First-principles data

crystal & space group & case & functional & remark & result & experimental value \\
\hline
zinc-blende InAs & F-43m & (110) surface & r2SCAN+rVV10 & - & surface energy 0.69 J/m² & surface energy 0.43 J/m² (single crystal, (110) face, indentation) \\
cubic TiRuTe & F$\bar{4}$3m & - & r2SCAN meta-GGA & - & calculated band gap 1.02 eV & - \\
WC-type ZrSe & - & - & r2SCAN meta-GGA & - & bulk modulus 126 GPa & - \\
orthorhombic Rb$_{2}$SiO$_{3}$ (rubidium metasilicate) & Cmcm & - & r2SCAN meta-GGA & - & formation energy -2.47 eV per atom & Rb2SiO3 (phase not stated): formation enthalpy -365.1 kcal/mol (298 K) \\
tetragonal MgGaAlO$_{4}$ & P4$_{1}$22 & - & r2SCAN meta-GGA & - & shear modulus 117 GPa; Young's modulus 294 GPa & - \\
hexagonal GST124 & - & temperature: 600, bands: hse06, carriers: holes, doping: 19 & phonons at Γ and the response to a field (r2SCAN+rVV10) & - & polar phonon's effective energy 17 meV & - \\
(210)-oriented orthorhombic zinc germanium nitride surface & Pna2$_{1}$ & - & r2SCAN meta-GGA & - & surface energy 1.93 J/m² & - \\
tetragonal ScAl$_{7}$As & P4/nmm & spin-orbit: if heavy & r2SCAN meta-GGA & - & phonon-limited resistivity at 300 K along the best direction in r2SCAN, with any correction for spin-orbit coupling 5.46 μΩ cm; ratio of the highest to the lowest resistivity by direction in r2SCAN, with any correction for spin-orbit coupling 4.85; phonon-limited resistivity at 77 K by Ziman's formula in r2SCAN, with any correction for spin-orbit coupling 0.83 μΩ cm; rise of the phonon-limited resistivity with temperature at 300 K in r2SCAN, with any correction for spin-orbit coupling 0.390 % per K; Drude lifetime of the electrons at 300 K in r2SCAN, with any correction for spin-orbit coupling 12.5 fs; plasma energy in r2SCAN, with any correction for spin-orbit coupling 7.27 eV & - \\
α-GeTe & R3m & temperature: 300, bands: hse06, carriers: electrons, doping: 19 & AMSET without the carriers' screening of phonons (r2SCAN's bands fitted to HSE06's, with spin-orbit coupling) & - & share of polar phonons in the pure crystal's scattering of electrons at 300 K 65 %; rate at which polar phonons scatter electrons in the pure crystal at 300 K 12.1 per ps; conductivity with 10¹⁹ electrons per cm³ at 300 K by AMSET 737 S/cm; Seebeck coefficient with 10¹⁹ electrons per cm³ at 300 K by AMSET -199 μV/K & - \\
orthorhombic Ge$_{17}$Si$_{3}$Se$_{36}$S$_{4}$ & P222 & - & HSEsol & - & formation energy -0.31 eV per atom & - \\
hexagonal Co$_{5}$Pt & P$\bar{6}$2m & - & r2SCAN meta-GGA & - & volume 11.6 Å³ per atom & - \\
monoclinic Li$_{2}$Cu$_{5}$S$_{5}$ & C2 & - & r2SCAN meta-GGA & - & bulk modulus 80 GPa & - \\
NaCaHgBi & F-43m & - & r2SCAN+rVV10 & - & formation energy -0.67 eV per atom & - \\
hexagonal ordered MgTe$_{0.5}$Se$_{0.5}$ & P6$_{3}$/mmc & bands: hse06, direction: fastest, kelvin: 300, field: 100, length: 50 & ensemble Monte Carlo (on r2SCAN's valleys corrected by HSE06) & - & maximum drift velocity of electrons 1.42 10⁷ cm/s; field at which electrons reach 90% of their maximum velocity 91 kV/cm; field at the electrons' peak velocity 120 kV/cm; fall of the electrons' velocity between the field of its maximum and twice that field 25 %; drift velocity of electrons at 100 kV/cm 1.36 10⁷ cm/s; mean energy of electrons at 100 kV/cm 0.210 eV & - \\
tetragonal Ra$_{3}$Bi$_{4}$O$_{12}$ & P4/mmm & - & DFT (PBEsol) & - & shear modulus 52 GPa; Young's modulus 133 GPa & - \\
rhombohedral Bi$_{4}$CuGeIr$_{7}$Te$_{3}$Se$_{8}$ & R3 & temperature: 600, bands: hse06, carriers: electrons, doping: 19 & perturbation theory (r2SCAN) & - & electronic permittivity, as AMSET was given it 19.8 & - \\
Ti2O3 & C2/c & double counting: following, bands: r2scan, kelvin: 600, wavelength: 633 & r2SCAN+DMFT at 600 K with no U on the anions, paramagnetic, from the conductivity under 0.5 eV & as a metal, which may be false & plasma energy of the conductivity under 0.5 eV by DMFT 2.68 eV & - \\
(2$\bar{1}$$\bar{1}$2)-oriented trigonal Pt$_{5}$Te$_{6}$ surface & P$\bar{3}$1c & - & r2SCAN+D4 & - & surface energy 0.51 J/m² & - \\
tetragonal Nb$_{5}$AlSb$_{2}$ & I4/mcm & - & r2SCAN+rVV10, with independent particles & - & film's extinction coefficient k at 193 nm 2.05; film's refractive index n at 193 nm 2.23; thickness for an optical density of 3 at 193 nm 51 nm & - \\
hexagonal ZrCl$_{2}$ (zirconium dichloride) & P6$_{3}$/mmc & temperature: 300 & Boltzmann equation in r2SCAN+rVV10 & - & mean lattice thermal conductivity in r2SCAN with dispersion forces at 300 K 24.5 W/(m K); lattice thermal conductivity in its worst direction at 300 K by the Boltzmann equation in r2SCAN 1.30 W/(m K); ratio of the best direction's lattice thermal conductivity to the worst's at 300 K by the Boltzmann equation in r2SCAN 27.82; mean width of the phonons, as a share of their frequency, at 300 K by the Boltzmann equation in r2SCAN 0.40 %; share of the lattice thermal conductivity that is tunnelling between modes at 300 K by the Boltzmann equation in r2SCAN 0.00 % & - \\
triclinic Mg$_{5}$Ga$_{6}$O$_{14}$ & P$\bar{1}$ & - & r2SCAN meta-GGA & - & bulk modulus 179 GPa & - \\
monoclinic Na$_{4}$InGa$_{3}$Bi$_{2}$Sb$_{14}$ & Pm & temperature: 300 & Boltzmann equation in PET-MAD, on a structure that the potential relaxed and DFT didn't & - & mean lattice thermal conductivity at 300 K by the Boltzmann equation in a learned potential 0.63 W/(m K); lattice thermal conductivity in its best direction at 300 K by the Boltzmann equation in a learned potential 1.19 W/(m K); lattice thermal conductivity in its worst direction at 300 K by the Boltzmann equation in a learned potential 0.31 W/(m K); ratio of the best direction's lattice thermal conductivity to the worst's at 300 K by the Boltzmann equation in a learned potential 3.81; mean lattice thermal conductivity with one isotope of each element at 300 K by the Boltzmann equation in a learned potential 0.63 W/(m K); mean width of the phonons, as a share of their frequency, at 300 K by the Boltzmann equation in a learned potential 4.09 % & - \\
rhombohedral SrBiFeTiO$_{6}$ & R3 & - & r2SCAN+U & - & net magnetic moment 0.00 μB per atom & - \\
Cs2MgGeTe4 & Fddd & - & r2SCAN+rVV10 & - & lattice thermal conductivity along a at 300 K by the Boltzmann equation in r2SCAN 0.64 W/(m K); lattice thermal conductivity along b at 300 K by the Boltzmann equation in r2SCAN 0.33 W/(m K); lattice thermal conductivity along c at 300 K by the Boltzmann equation in r2SCAN 0.30 W/(m K); free path beyond which half of the heat is carried at 300 K by the Boltzmann equation in r2SCAN 8.2 nm; mean lattice thermal conductivity with one isotope of each element at 300 K by the Boltzmann equation in r2SCAN 0.43 W/(m K); share of the heat-carrying phonons' scattering that is by four-phonon collisions at 300 K by the Boltzmann equation in r2SCAN 14.8 % & - \\
BaTa2O6 & P-31m & - & r2SCANh & - & formation energy -3.28 eV per atom & - \\
rhombohedral CoNiSi$_{4}$ & R$\bar{3}$m & - & r2SCAN meta-GGA & - & ratio of the second-greatest to the greatest of the three principal plasma energies 1; share of sunlight that a flat surface absorbs 49 %; transmittance of daylight through a film 10 nm thick 42 %; plasmonic quality −ε1/ε2 at 250 nm 0.00; reflectance at 250 nm 38 %; contrast of the reflectance between polarisations at 250 nm 1 points & - \\
hexagonal Ba$_{2}$Ni$_{2}$Cu & P6$_{3}$mc & - & r2SCAN meta-GGA & - & formation energy -0.02 eV per atom & - \\
SrY5P2S4 & P-3m1 & - & r2SCAN meta-GGA & - & volume 22.6 Å³ per atom & - \\
Mg5Al6O14 & P-1 & - & DD-RSH-CAM & - & calculated excess of the least direct gap over the band gap by DD-RSH-CAM 0.00 eV & - \\
Li2Mg4Si2Te & P-3m1 & - & HSE06+D3 & - & formation energy -0.49 eV per atom & - \\
monoclinic LaNiGa$_{2}$ & C2/m & - & r2SCAN meta-GGA & - & resistivity at 300 K of a square wire 8 nm wide in r2SCAN 61.4 μΩ cm & - \\
hexagonal Mg$_{2}$CuAl$_{3}$ & P6$_{3}$/mmc & - & DFT (PBEsol) & - & bulk modulus 75 GPa & - \\